Calculated properties

barium strontium gold oxide (BaSr2Au3O6) (C2/m, no. 12)
functional: r2SCAN
density of states within about 0.4 eV of the Fermi energy: 1.125 states/eV per atom
maximum zone-centre vibrational frequency of the computational cell: 676.6 1/cm
excess enthalpy over a mechanical mixture of R-3m BaAuO2 and R-3m SrAuO2: 2.221 meV/atom

Zr3Co4Ge4 (Immm), -0.8% biaxial strain in the (001) plane
functional: HSE06
density of states within about 0.4 eV of the Fermi energy: 0.383 states/eV per atom
E(ε) − E(0): 2.209 meV/atom
mean in-plane normal stress in the tension-positive convention: -3.120 GPa

1T-PtSe2 (P-3m1)
functional: LDA
density of states within about 0.4 eV of the Fermi energy: 0.260 states/eV per atom
maximum zone-centre vibrational frequency of the computational cell: 218.5 1/cm

intermetallic ScTaGa (P4/nmm, no. 129)
functional: SCAN
density of states within about 0.4 eV of the Fermi energy: 0.634 states/eV per atom

ZrNb2MoS8 (P3m1)
functional: vdW-DF-cx
density of states within about 0.4 eV of the Fermi energy: 0.460 states/eV per atom
maximum site-projected spin moment: 0.001 μ_B

tantalum cobalt silicide (Ta8CoSi3) (P422, no. 89)
functional: PBEsol
density of states within about 0.4 eV of the Fermi energy: 0.666 states/eV per atom

intermetallic Pd3In (R-3m, no. 166)
functional: HSE06
density of states within about 0.4 eV of the Fermi energy: 0.527 states/eV per atom

intermetallic CuPt (Pmma, no. 51)
functional: PBEsol
density of states within about 0.4 eV of the Fermi energy: 1.037 states/eV per atom
maximum zone-centre vibrational frequency of the computational cell: 235.8 1/cm

Ti2TaNbCu8 (C2/m), -2% biaxial strain in the (010) plane
functional: HSE06
density of states within about 0.4 eV of the Fermi energy: 0.348 states/eV per atom
E(ε) − E(0): 11.89 meV/atom
mean in-plane normal stress in the tension-positive convention: -7.322 GPa

copper aluminum silicide (CuAl4Si) (I4_1/amd, no. 141)
functional: LDA
density of states within about 0.4 eV of the Fermi energy: 0.317 states/eV per atom

intermetallic Ag4Zn2InGa (Cmmm, no. 65)
functional: LDA
density of states within about 0.4 eV of the Fermi energy: 0.301 states/eV per atom

L12 VCo3
functional: HISS
density of states within about 0.4 eV of the Fermi energy: 0.325 states/eV per atom

Ca3InO (Pm-3m)
functional: HSE12s
density of states within about 0.4 eV of the Fermi energy: 0.452 states/eV per atom

InGaAl4N2As4 (Cm, no. 8)
functional: AM05
density of states within about 0.4 eV of the Fermi energy: 0.083 states/eV per atom

HfTi3S3Se5 (P3m1, no. 156)
functional: HSE06+D3(BJ)
density of states within about 0.4 eV of the Fermi energy: 0.133 states/eV per atom
GH: 36.31 GPa
Young's modulus (Voigt–Reuss–Hill average): 86.75 GPa
c11: 146.1 GPa
c12: 28.90 GPa
c13: 12.62 GPa

intermetallic Ta2TiCo9 (P-3m1, no. 164), (0001) in-plane biaxial strain of +3%, no out-of-plane cell relaxation
functional: HSE06
density of states within about 0.4 eV of the Fermi energy: 0.272 states/eV per atom
E(ε) − E(0): 38.79 meV/atom
mean in-plane normal stress in the tension-positive convention: 16.89 GPa

molybdenum aluminum gallium antimonide (Mo3Al2GaSb3) (Fmm2, no. 42)
functional: HSE06
density of states within about 0.4 eV of the Fermi energy: 0.070 states/eV per atom
excess enthalpy over a mechanical mixture of I4mm MoAlSb and I4mm MoGaSb: 1.366 meV/atom

Ta4C3O (Pm-3m, no. 221)
functional: TPSS
density of states within about 0.4 eV of the Fermi energy: 0.390 states/eV per atom

ordered AgSe0.75S0.25 (Pm, no. 6)
functional: r2SCAN
density of states within about 0.4 eV of the Fermi energy: 0.365 states/eV per atom
maximum zone-centre vibrational frequency of the computational cell: 261.2 1/cm

intermetallic CoPtCu10 (C2/m, no. 12)
functional: LDA
density of states within about 0.4 eV of the Fermi energy: 0.603 states/eV per atom
near-EF spin polarization: -42.42 %
maximum site-projected spin moment: 1.177 μ_B

intermetallic TaTi3Co2 (Fmm2, no. 42)
functional: vdW-DF3-opt2
density of states within about 0.4 eV of the Fermi energy: 1.332 states/eV per atom
excess enthalpy over a mechanical mixture of I4/mcm Ta2Co and I4/mcm Ti2Co: 13.89 meV/atom

PtSSe (P3m1, no. 156), under 4 GPa pressure
functional: r2SCAN+rVV10
density of states within about 0.4 eV of the Fermi energy: 0.218 states/eV per atom

scandium hafnium tantalum phosphide (Sc3HfTa2P6) (C2/m, no. 12)
functional: AM05
density of states within about 0.4 eV of the Fermi energy: 0.384 states/eV per atom

W3NbGeSi7 (P4mm, no. 99)
functional: rVV10
density of states within about 0.4 eV of the Fermi energy: 0.215 states/eV per atom

zirconium niobium nitride (ZrNb2N3) (R32, no. 155)
functional: PBEsol
density of states within about 0.4 eV of the Fermi energy: 0.332 states/eV per atom

intermetallic Ta2Nb4Mo3W3 (I4/mmm, no. 139)
functional: r2SCAN+SOC
density of states within about 0.4 eV of the Fermi energy: 0.723 states/eV per atom
excess enthalpy over a mechanical mixture of P4/mmm TaNb2Mo3 and P4/mmm TaNb2W3: 1.786 meV/atom

Ga3AlSeTe3S2 (Cm, no. 8)
functional: PBEsol
density of states within about 0.4 eV of the Fermi energy: 0.092 states/eV per atom
excess enthalpy over a mechanical mixture of Cm Ga3AlSeTe5 and Cm Ga3AlSeS5: 49.11 meV/atom

Pt3Pd3Ag3AlIn2 (Cmm2)
functional: PBEsol
density of states within about 0.4 eV of the Fermi energy: 0.287 states/eV per atom
GH: 50.49 GPa
Young's modulus (Voigt–Reuss–Hill average): 137.3 GPa
Poisson's ratio (Hill): 0.360
vL (polycrystal): 4.226 km/s
shear sound speed (polycrystalline): 1.976 km/s

hafnium tantalum vanadium carbide (Hf2Ta3VC6) (P3m1, no. 156)
functional: HSE06
density of states within about 0.4 eV of the Fermi energy: 0.231 states/eV per atom

ScVO2Cl2 (Pmm2, no. 25)
functional: rVV10
density of states within about 0.4 eV of the Fermi energy: 0.378 states/eV per atom
near-EF spin polarization: 99.99 %
maximum site-projected spin moment: 1.631 μ_B
excess enthalpy over a mechanical mixture of Pmmn ScOCl and Pmmn VOCl: 18.84 meV/atom

ordered Rh3As1.5P0.5 (Fmm2, no. 42)
functional: vdW-DF-cx
density of states within about 0.4 eV of the Fermi energy: 0.597 states/eV per atom

Ge3TaC (Pm-3m)
functional: HISS
density of states within about 0.4 eV of the Fermi energy: 0.538 states/eV per atom